DFT results

formula & symmetry & theory & theoretical minimum direct band gap [eV] & observed \\
\hline
CuAlS2 & Cmmm & HSE06 & 2.80 & CuAlS2 (chalcopyrite, I-42d): band gap 3.49 eV \\
delafossite AlAuO2 & #166 & HSE06 & 2.67 & - \\
AlTlSBr2 & #71 & HSE06 & 3.71 & - \\
CsNiWCl6 & P3m1 & r2SCAN+U+rVV10 & 2.34 & - \\